Simulation summary

| Crystal | Symmetry | System | Functional | ρ_ph(300 K) in the ab plane [uOhm cm] | Phonon resistivity ρ_ph parallel to c at T = 300 K [uOhm cm] | Electron-phonon interaction constant lambda | Electron mean free path at 300 K [nm] |
|---|---|---|---|---|---|---|---|
| tetragonal BaZnGa2Mg | I-4m2 | same cell size and shape as BaZnGa2Al | DFT (r2SCAN) | 19.79 | 15.51 | 0.377 | 9.267 |
| tetragonal Sr2Ca | I4/mmm | - | DFT-PBEsol | 27.97 | 31.18 | 0.201 | 13.92 |